- TiTaSi2 (space group R-3m), (11-20) surface, 7.2 Å film: DFT-PBE surface energy σ 1.81 J/m²
- In3GaSeS3, sheet: PET-OMat-S (machine-learned potential) ΔE_mix vs. isostructural 2D In3GaSe4 and 2D In3GaS4 0.434 meV/atom
- ZrVP (space group Pnma), neutral V-on-P antisite, 24-atom cell, from the pure elements: DFT (r2SCAN) E_f 4.91 eV
- rhombohedral Mg2CuAg3 (space group R-3m): DFT (LDA) average DOS within approximately ±0.4 eV of the Fermi level 0.386 states/eV per atom
- GeSn2S3Se3 (space group Cm), sheet, 2 layers: r2SCAN+rVV10 effective mass of electrons 0.35 m_0
- rhombohedral B4N3P (space group R-3m), two-dimensional structure, 5-layer: DFT (r2SCAN) (remark: doubtful) IP 5.96 eV
- tetragonal TlAgAl2F8 (space group I4/mmm): DFT-PBEsol crystallographic density D_x 5.351 g/cm^3, ⟨d_NN⟩ 1.973 angstrom, lattice constant a 5.088 angstrom, cell length c 12.43 angstrom, mean interatomic distance between thallium and its 8 nearest neighbouring atoms 2.863 angstrom, mean interatomic distance between silver and its 8 nearest neighbouring atoms 2.863 angstrom
- cubic PdPtCu6 (space group Fm-3m): EAM (force field) VRH shear modulus G 43.84 GPa, Young's modulus (Voigt–Reuss–Hill average) 118.2 GPa, highest Γ-point phonon frequency of the simulation cell 278.8 1/cm, ΔH_mix relative to PtCu3 (Pm-3m) and PdCu3 (Pm-3m) 18.42 meV/atom
- hcp elemental lead, (0001) face, film 11.7 angstroms in thickness: DFT-PBE average DOS within approximately ±0.2 eV of the Fermi level 0.604 states/eV per atom
- monoclinic InGaO3 (space group C2/m), (100) face, film 19.0 angstroms in thickness: HSE06@PBE (remark: doubtful: differences from other cells or methods may come from unequal k-meshes, smearings or other settings) calculated bandgap energy 3.35 eV [expt.: bulk InGaO3 (β-Ga2O3 type, C2/m): band gap = 3.3 eV (approximate)]
- monoclinic Ge3SnSi2N8 (space group Pm): vdW-DF-C09 ΔH_f -0.50 eV/atom
- InGaAlP3 (space group Cm): PBE0 calculated largest energy gap near the Fermi level 3.219 eV, calculated ε(lowest unoccupied) − ε(highest occupied) 3.219 eV
- tetragonal Fe2AsCl (space group P4mm), two-dimensional structure, 2-layer: rev-vdW-DF2 energy of cleavage 0.37 J/m²
- trigonal Al2Cu (space group P-3m1), (10-10) face, film 5.0 angstroms in thickness: EAM (force field) surface energy σ 1.24 J/m²
- nickel (Ni), substitutional Cd, substitution level 1/27: MACE-MPA-0 (machine-learned potential) energy of substitution 0.96 eV
- monoclinic RuNiGeSi (space group P21): PET-OMat-S (machine-learned potential) lowest zone-center optical phonon frequency (negative if imaginary) 114.3 1/cm